Compound & Symmetry & System & Functional & Remark & Result \\
\hline
anatase (O2Ti) & - & Sn atom occupying a Ti lattice site & DD-RSH-CAM & - & lowest value of q among the stable charge states 0.00 e \\
amorphous InGaZnO4 & - & O atom (bonded to 1 In, 1 Ga and 2 Zn at 1.98 to 2.28 Å), defect-free, quenched sample 2 & HSE06 on r²SCAN geometries & such values missed their lab check; a learned potential made the glass & ¹⁷O C_Q -2.97 MHz \\
CNH2(a) → CNH(a) + H(a) on the Al-terminated (001) face of θ-CuAl2 & - & - & rev-vdW-DF2 & this method missed its lab check & Ea from the adsorbed reactant 1.18 eV \\
AsTa & I41md & isolated [100] nanowire with a diameter of 0.62 nm, made, modeled as a periodic Ta3As3 cell of 6 atoms & PBEsol on rescaled r²SCAN geometries & not checked against measurements & energy per atom relative to the bulk crystal at 0 K 1.040 eV atom⁻¹; surface excess energy based on nominal area at 0 K 1.51 J/m2 \\